Calculated properties

Formula, Space group, System, Theory, Remark, Result, experiment
CaAg intermetallic, "Cmcm, #63", "(001)-oriented surface, slab thickness = 9.1 Å", DFT-LDA, doubtful: it includes the strain energy of another functional's geometry, surface energy 0.86 J/m^2, -
MnCoNi intermetallic, "P3m1, #156", "(11-20)-oriented surface, slab thickness = 3.6 Å", GGA-PBEsol, doubtful, net magnetic moment μ 2.01 μ_B/atom, -
β-silicon nitride(0001) surface, -, slab thickness = 5.9 Å, MACE-MPA-0 (machine-learned potential), -, surface energy 2.60 J/m^2, Si3N4 (phase not stated): mean surface energy 1.8 J/m² (clean powder)
titanium vanadium silicide (TiVSi4), "Amm2, #38", -, optB88-vdW, -, computed bandgap 0.00 eV, -
tantalum tungsten silicide (TaW3Si8), "P4/mmm, #123", "neutral C_i center, 24-atom host supercell", r²SCAN, -, maximum host-atom displacement 0.244 Å, -
Cd4In4NO15Sc4, "R3m, #160", -, GGA-PBEsol, -, lattice constant a 6.943 Å; lattice parameter c 27.60 Å, -
SSn2Te(010) surface, "Cm, #8", slab thickness = 4.3 Å, GGA-PBEsol, -, computed smallest valence-to-conduction band gap at the same k-point 1.335 eV, -
CsRb3Pt2Cl12, P-4m2, -, GGA-PBE, doubtful, hole eff. mass (directional harmonic avg.) 3.174 m_e, -
AuSn3, P4/mmm, "(110) surface, 4.2 Å film", GGA-PBEsol, doubtful, average DOS within approximately ±0.2 eV of the Fermi level 0.671 states/eV per atom, -
lanthanum scandium oxide (La3ScO6), "R3, #146", -, HSE, -, computed largest spacing between adjacent energy levels near the Fermi level 5.076 eV; computed electronic gap between occupied and empty levels 5.076 eV, -
As2GaIn3Sb2, "Pmm2, #25", -, HSEsol, "doubtful: the step to a band edge, which was taken from another method's bands, may not hold here", computed bandgap 0.00 eV, -
BiSb5Se3Te6, "Cm, #8", "neutral Cu_i center, vs. pure elements, 45 atoms/cell", DFT-LDA, doubtful, formation energy 1.01 eV, -
MoSe2 (molybdenum diselenide), -, "P_Se center in a sheet, doped with 7.14% phosphorus", GGA-PBE, -, EA 5.14 eV, -
chalcopyrite-type LiN2P(110) surface, -, slab thickness = 8.1 Å, HSE06@PBE, -, computed smallest valence-to-conduction band gap at the same k-point 4.388 eV, -
palladium nickel silicide (PdNiSi2), "P21/m, #11", "(001)-oriented surface, slab thickness = 11.7 Å", r²SCAN, doubtful: it includes the strain energy of another functional's geometry, surface energy 1.80 J/m^2, -
CdMgO8Sn2Zn2, "Pm, #6", -, GGA-PBE, doubtful, hole eff. mass (directional harmonic avg.) 1.894 m_e, -
W2MoGe6, C222, -, PET-MAD-S 1.6+D3(BJ) (machine-learned potential), -, ΔE_f 0.03 eV/atom, -
Cs3AlO3, P21/c, "P substituting for O (site 2 of 3), 1 in 12", GGA-PBE, -, net spin magnetisation per cell 1 μB; maximum local spin moment 0.260 μB, -
InCu7O4, C2/m, "N substituting for O (4-fold site), 1 in 12", GGA-PBEsol, -, lattice constant a 6.530 Å; lattice constant b 5.845 Å; lattice parameter c 8.757 Å; mean dopant-site bond length (CN = 4) 1.808 Å; volumetric strain based on volume per atom -1.527 %, -
hafnium titanium sulfide (HfTi3S8), "Cmmm, #65", -, GGA-PBEsol, doubtful: it includes the strain energy of another functional's geometry, ΔE_f -1.29 eV/atom, -
diamond cubic Si, Fd-3m, "Sb substituting for Si, 1 in 54", PET-MAD-S 1.6 (machine-learned potential), -, substitution energy E_sub 0.64 eV, -
TiSnPt2S2Se6, Cm, -, rev-vdW-DF2, -, energy relative to the composition-weighted average of SnPtSSe3 and TiPtSSe3 in their C2/m forms 25.77 meV atom⁻¹, -
hafnium zirconium nitride (Hf2Zr3N5), "C2/m, #12", "neutral V_Hf center, 30-atom host supercell", r²SCAN, -, average DOS within approximately ±0.4 eV of the Fermi level 0.236 states/eV per atom, -
Sc3In2N5, C2/m, -, SCAN, -, computed largest spacing between adjacent energy levels near the Fermi level 1.599 eV; computed electronic gap between occupied and empty levels 1.599 eV, -
GeSi3TaW(010) surface, "Amm2, #38", slab thickness = 4.6 Å, GGA-PBE, -, vacuum work function 4.71 eV, -
B6N5P, -, free-standing 2D crystal, GGA-PBEsol, -, computed bandgap 3.21 eV, -
V6CoNi intermetallic, "Pm-3, #200", -, revPBE, -, average DOS within approximately ±0.4 eV of the Fermi level 1.147 states/eV per atom, -
hafnium zirconium selenide (Hf4ZrSe10), "C2/m, #12", "free-standing 2D crystal, 2 ML", r2SCAN+D3(BJ), -, cleavage energy 0.35 J/m^2, -
L10 MnGa, P4/mmm, "(110) surface, 5.7 Å film", GGA-PBEsol, -, surface energy 1.77 J/m^2, -
NiAs-type IrSn(10-10) surface, -, slab thickness = 10.4 Å, GGA-PBE, doubtful: it includes the strain energy of another functional's geometry, surface energy 1.17 J/m^2, -
Al5P2As3, Imm2, "(100) surface, 7.9 Å film", GGA-PBEsol, -, mean NN distance 2.375 Å; slab thickness d between the centres of the outermost atoms 6.535 Å; smallest interatomic separation 2.331 Å, -
Sb2Se2SnTe2, "R3m, #160", -, vdW-DF-C09, doubtful: it includes the strain energy of another functional's geometry, ΔE_f -0.24 eV/atom, -